First-principles data

1. Ga2TeSe (space group Cm), sheet, 1 layer: PBE0@PBE (remark: doubtful) CBM depth below vacuum 3.14 eV
2. CdHgSSe (space group R3m), (11-20) surface, 8.6 Å thick layer: PBE+D3 CBM depth below vacuum 4.60 eV